Simulation summary

Crystal	Space group	Functional	Result	experiment
Zr2Pd3P3	Pnma	r2SCAN	density ρ 7.56 g/cm3; energy relative to competing phases 42 meV/atom; cohesive energy 5.22 eV atom⁻¹; DOS at the Fermi level 0.43 per eV per atom	-
hafnium lead carbide MAX phase	-	r2SCAN	density ρ 13.32 g/cm3; energy relative to competing phases -40 meV/atom; cohesive energy 6.51 eV atom⁻¹; DOS at the Fermi level 0.36 per eV per atom	-
Y2Tl3	P4/m	r2SCAN	density ρ 9.70 g/cm3; cohesive energy 3.30 eV atom⁻¹; DOS at the Fermi level 0.49 per eV per atom	-
Ti3Cu4Al2	I4/mmm	r2SCAN	density ρ 5.97 g/cm3; energy relative to competing phases 97 meV/atom; cohesive energy 4.31 eV atom⁻¹; DOS at the Fermi level 0.33 per eV per atom	-
NaCaBi	P-62m	r2SCAN	density ρ 4.97 g/cm3; energy relative to competing phases -27 meV/atom; cohesive energy 2.66 eV atom⁻¹	-
ordered AgCd0.5Zn1.5GaS4	P1	r2SCAN	density ρ 4.50 g/cm3; energy relative to competing phases 8 meV/atom; cohesive energy 3.31 eV atom⁻¹	-
triclinic distrontium divanadate	-	r2SCAN	density ρ 4.04 g/cm3; energy relative to competing phases -33 meV/atom; cohesive energy 6.02 eV atom⁻¹	-
Sr3Al3N5	P-1	r2SCAN	density ρ 4.27 g/cm3; energy relative to competing phases -3 meV/atom; cohesive energy 4.94 eV atom⁻¹	-
PrIr3B2	P6/mmm	r2SCAN	density ρ 14.88 g/cm3; energy relative to competing phases 37 meV/atom; DOS at the Fermi level 0.37 per eV per atom	-
NaBaNb2O6	P4/mmm	r2SCAN	density ρ 5.61 g/cm3; energy relative to competing phases 0 meV/atom; cohesive energy 6.23 eV atom⁻¹; DOS at the Fermi level 0.18 per eV per atom	-
Zr2CuSb3	P-4m2	PBEsol	density ρ 7.90 g/cm3; energy relative to competing phases 69 meV/atom; DOS at the Fermi level 0.60 per eV per atom	-
Li2YSi2	I4/mmm	r2SCAN+rVV10	density ρ 2.94 g/cm3; energy relative to competing phases 24 meV/atom; cohesive energy 3.98 eV atom⁻¹; DOS at the Fermi level 0.23 per eV per atom	-
LaCO	C2/m	r2SCAN+rVV10	density ρ 5.41 g/cm3; energy relative to competing phases 49 meV/atom; cohesive energy 7.08 eV atom⁻¹	-
Ag2Ga2Te3Se	C2	r2SCAN+rVV10	density ρ 5.92 g/cm3; energy relative to competing phases 9 meV/atom; cohesive energy 3.17 eV atom⁻¹	-
wurtz-stannite Li2CdGeS4	-	r2SCAN+rVV10	density ρ 3.24 g/cm3; energy relative to competing phases -11 meV/atom; cohesive energy 3.61 eV atom⁻¹	-
Hf2TlC MAX phase	-	r2SCAN	density ρ 13.41 g/cm3; energy relative to competing phases -41 meV/atom; cohesive energy 6.33 eV atom⁻¹; DOS at the Fermi level 0.23 per eV per atom	density = 13.65 g/cm³ (M2AX (211 MAX phase), theoretical density from lattice parameters)
Sr3Bi2Te2S4	R-3m	r2SCAN+rVV10	density ρ 5.45 g/cm3; energy relative to competing phases 12 meV/atom; cohesive energy 4.07 eV atom⁻¹	-
NbPd5Ag2	I4/mmm	r2SCAN	density ρ 11.13 g/cm3; energy relative to competing phases 1 meV/atom; cohesive energy 4.36 eV atom⁻¹; DOS at the Fermi level 0.33 per eV per atom	-
Tm10In3Sb3	P-62m	r2SCAN+rVV10	density ρ 9.42 g/cm3; energy relative to competing phases -28 meV/atom; DOS at the Fermi level 0.46 per eV per atom	-
beryllium diphosphide	I4_1/amd	r2SCAN+rVV10	density ρ 2.52 g/cm3; energy relative to competing phases 61 meV/atom; cohesive energy 4.00 eV atom⁻¹	BeP2 (phase not stated): density = 2.49 g/cm³
ZrNiGa	P-62m	r2SCAN	density ρ 7.82 g/cm3; energy relative to competing phases -46 meV/atom; cohesive energy 5.07 eV atom⁻¹; DOS at the Fermi level 0.29 per eV per atom	-
SnW2O8	P2/c	r2SCAN	density ρ 7.54 g/cm3; energy relative to competing phases 67 meV/atom; cohesive energy 5.94 eV atom⁻¹	-
Na2Mg5Si4O14	P-1	r2SCAN+U	density ρ 2.92 g/cm3; energy relative to competing phases 48 meV/atom	-
NpCuPO	P4/nmm	r2SCAN	density ρ 9.73 g/cm3; energy relative to competing phases -31 meV/atom; cohesive energy 5.52 eV atom⁻¹; DOS at the Fermi level 0.07 per eV per atom	-
rutile VO2	P42/mnm	r2SCAN	density ρ 4.72 g/cm3; energy relative to competing phases 14 meV/atom; cohesive energy 6.08 eV atom⁻¹; DOS at the Fermi level 0.43 per eV per atom	density = 4.65 g/cm³ (tetragonal, theoretical density); VO2 (P21/c): cohesive energy = 5.96 eV per atom (heats of formation)
β-trisilicon tetranitride	-	r2SCAN+rVV10	density ρ 3.21 g/cm3; energy relative to competing phases -519 meV/atom; cohesive energy 6.15 eV atom⁻¹	density = 3.194 g/cm³ (β, theoretical (X-ray) density); Si3N4 (hexagonal): cohesive energy = 5.93 eV per atom (atomization energy from thermochemical data at 298 K)
Zr4CoAg	P4/mmm	r2SCAN	density ρ 7.36 g/cm3; energy relative to competing phases 4 meV/atom; cohesive energy 5.21 eV atom⁻¹; DOS at the Fermi level 0.50 per eV per atom	-
SrGaGe	P6_3/mmc	r2SCAN+rVV10	density ρ 5.19 g/cm3; energy relative to competing phases -12 meV/atom; cohesive energy 3.66 eV atom⁻¹; DOS at the Fermi level 0.33 per eV per atom	-
Zr5AlPb3	P6_3/mcm	r2SCAN	density ρ 9.15 g/cm3; energy relative to competing phases -26 meV/atom; cohesive energy 4.95 eV atom⁻¹; DOS at the Fermi level 0.64 per eV per atom	-
HgF	I4/mmm	r2SCAN+D4	density ρ 10.04 g/cm3; energy relative to competing phases -103 meV/atom	density = 8.73 g/cm³ (288 K)
YAl3Ge3	R-3	r2SCAN	density ρ 4.20 g/cm3; energy relative to competing phases -6 meV/atom; cohesive energy 4.15 eV atom⁻¹; DOS at the Fermi level 0.11 per eV per atom	-
SrCuN	Pnma	r2SCAN+rVV10	density ρ 5.22 g/cm3; energy relative to competing phases -38 meV/atom; cohesive energy 4.20 eV atom⁻¹	-